We ran optPBE-vdW on Zr3MoHf2Ta2C4N4 (C2/m) (remark: doubtful: it includes the strain energy of another functional's geometry) and found that its mixing energy relative to Zr2HfTaC2N2 and Mo2HfTaC2N2 in the C2/m structure is -25.60 meV per atom.